intermetallic W<sub>4</sub>Pt<sub>5</sub>Cu (space group P4/mmm); HISS; DOS near E<sub>F</sub> (about ±0.2 eV): 0.463 states/eV per atom
intermetallic HfCo<sub>6</sub>Zn<sub>5</sub>, (010) surface slab, about 12 Å thick ({110} on the underlying cubic axes); r²SCAN (remark: doubtful: a missing or small moment may come from starting with too little spin, or none); DOS near E<sub>F</sub> (about ±0.2 eV): 0.873 states/eV per atom
intermetallic LaYRuPd (space group F-43m), (110) face, 9.9 Å film; r²SCAN+SOC; DOS near E<sub>F</sub> (about ±0.2 eV): 0.575 states/eV per atom
intermetallic MgLaSn (space group P4/nmm), (100) face, 4.6 Å film; optB88-vdW; DOS near E<sub>F</sub> (about ±0.2 eV): 0.897 states/eV per atom
intermetallic Mo<sub>3</sub>Al<sub>8</sub> (space group C2/m), (100) face, 4.5 Å film; r²SCAN+SOC; DOS near E<sub>F</sub> (about ±0.2 eV): 0.552 states/eV per atom
intermetallic AgCuIn<sub>2</sub>Bi<sub>2</sub> (space group F222), (110) face, 7.2 Å film; r²SCAN+SOC (remark: doubtful); DOS near E<sub>F</sub> (about ±0.2 eV): 0.401 states/eV per atom
intermetallic Mg<sub>2</sub>In<sub>7</sub> (space group P-31m), (10-11) face, 8.4 Å film; r²SCAN (remark: doubtful); DOS near E<sub>F</sub> (about ±0.2 eV): 0.386 states/eV per atom
intermetallic HfCoAl (space group P-62m), (10-10) face, 5.9 Å film; HSE06 (remark: doubtful); DOS near E<sub>F</sub> (about ±0.2 eV): 0.586 states/eV per atom
niobium nickel silicide NbNiSi (space group Pnma), (100) face, 9.3 Å film; PBEsol; DOS near E<sub>F</sub> (about ±0.2 eV): 0.715 states/eV per atom
intermetallic ZrCoPt<sub>2</sub> (space group I4/mmm); PBEsol; DOS near E<sub>F</sub> (about ±0.2 eV): 0.680 states/eV per atom; average Fermi velocity: 3.104 10⁵ m/s; spin polarisation near the Fermi level: -46.02 %; modulus of rigidity (Hill average): 103.3 GPa; Hill-averaged Young's modulus: 268.9 GPa; C<sub>11</sub>: 302.7 GPa
Zr3NbC2N2 (space group R-3m); r²SCAN+SOC; DOS near E<sub>F</sub> (about ±0.2 eV): 0.307 states/eV per atom
intermetallic BaIn<sub>2</sub>Ga (space group Amm2), (010) face, 12.6 Å film; PBEsol; DOS near E<sub>F</sub> (about ±0.2 eV): 0.452 states/eV per atom
SrIn5 (space group P6/mmm); HSEsol; DOS near E<sub>F</sub> (about ±0.2 eV): 0.436 states/eV per atom
scandium sulfide Sc<sub>5</sub>S<sub>2</sub> (space group C2/c), (100) face, 14.5 Å film; HSE06; DOS near E<sub>F</sub> (about ±0.2 eV): 0.699 states/eV per atom
Mg6Ga2N (space group Fm-3m), (111) surface, 5.0 Å film; MS-PBEl (remark: doubtful); DOS near E<sub>F</sub> (about ±0.2 eV): 0.458 states/eV per atom
yttrium gold copper silicide YAuCuSi<sub>2</sub> (space group I-4m2), (100) face, 10.1 Å film; PBEsol; DOS near E<sub>F</sub> (about ±0.2 eV): 0.403 states/eV per atom